Simulation summary

According to GGA-PBE, a two-dimensional (2D) nanosheet of Te2 Zr1 has a work function of 4.88 eV.
According to LDA, a sheet of FeS has a work function of 4.93 eV.
According to r²SCAN, a two-dimensional (2D) nanosheet of Se4 Sn1 W1 has a work function of 5.24 eV.
At the GGA-PBEsol level, a two-dimensional (2D) nanosheet of Nb1 S2 (uniaxial ΔL/L<sub>0</sub> = -3% along the in-plane direction orthogonal to a shortest lattice vector) shows a work function of 6.05 eV.
At the GGA-PBEsol level, a two-dimensional (2D) nanosheet of As1 Br1 W1 (biaxial in-plane strain ε = -0.5%) shows a work function of 4.45 eV.
At the LDA level, a sheet of HfZrSn2Se8 (-1.5% biaxial strain in its plane) shows a work function of 5.87 eV.
According to GGA-PBE, a two-dimensional (2D) nanosheet of S4 V1 Zr1 has a work function of 5.75 eV.
According to GGA-PBE, a sheet of CuClBr (on the lattice of NiClBr) (remark: doubtful) has a work function of 6.00 eV.